1. FrCsAg2Te2 (P-3m1): MVS electron effective mass 0.19 m_0